Computed values

Within r2SCAN+rVV10, the band of the Si-O stretch of OH bonded to Si (mixed with the bend of OH bonded to Si; motion of the slab's own bonds; 3 modes per cell) at the reacting site before the step Hf-O-H* + ZrCl4 → Hf-O-ZrCl3* + HCl (earlier: HfCl4 binds at O-H and loses Cl as HCl, then H2O replaces the grafted group's Cl with OH, releasing HCl (three times)) on hydroxylated (101) face of α-cristobalite SiO₂ with 4.9 OH nm⁻² present as single silanols (1.6 nm² supercell) is found to have a mean length of the stretching bonds of 1.619 Å, a Cartesian force constant between the bond's two atoms (along the bond) of 27.6 eV/Å² and a share of the named motion in the band of 59 %.
Within r2SCAN+rVV10, the band of the antisymmetric Sn-H stretch of SnH3 bonded to Ge (2 modes per cell) at the reacting site after the step SnH4(g) → SnH3* + H* (at the two atoms of one dimer (bare Ge and bare Ge)) on otherwise H-covered Si(001)-2×1 (2.4 nm² cell) (remark: the product may have lower forms) is found to have a mean length of the stretching bonds of 1.712 Å and a Cartesian force constant between the bond's two atoms (along the bond) of 12.6 eV/Å².